Calculated properties

monoclinic gallium(III) oxide, vacancy on the O sublattice, fourfold O site, neutral by HSE06 (partly with r2SCAN force constants) + T-matrix (remark: not checked against measurements; a lower structure may have been missed; this charge state may not be the stable one) -> lowest resonant phonon-scattering frequency (sharp or broad, from the scattering phase shifts) 2.3 THz
bare Cu2O(111), B atom (in B2H6; bonded to 4 H, and to Cu of the surface) of reacted B2H6 (rearranged), coverage 0.81 per nm² by r2SCAN on r2SCAN+rVV10 geometries (remark: another termination may be more stable; the surface is metastable, as it has a lower form; includes a rearrangement of the slab; other products may be lower) -> Bader charge of B (ground state) 1.69 e, Bader charge of B (with the core hole, counting its charge) -0.13 e, adsorbate's gain of Bader electrons with the core hole (which overstates the charge transfer) 0.35
the transition state for diffusion of O into the Pt(111) surface, the most weakly bound atom of an adsorbed layer of 10.6 O atoms/nm² (5 per cell), with the others left on the surface, between its most stable site up to 2.15 Å deep and that 2.15 to 4.3 Å deep by rev-vdW-DF2 (remark: the layer reconstructs the surface, and other reconstructions may be lower; the saddle leads to a state with a displaced host atom) -> height of O above the clean surface's top atoms -2.35 Å, distance from O to the nearest Pt 2.00 Å, distance from O to the nearest other O of the layer 4.38 Å, Bader charge of O -0.71 e
Al3Sc [Pm-3m], L12 structure, in tension along [221], other stresses relaxed by r2SCAN meta-GGA -> strain energy (at 15% tensile strain) 132.6 meV/atom, strain energy (at 17.5% tensile strain) 163.9 meV/atom, strain energy (at 20% tensile strain) 195.2 meV/atom, strain energy (at 22.5% tensile strain) 210.3 meV/atom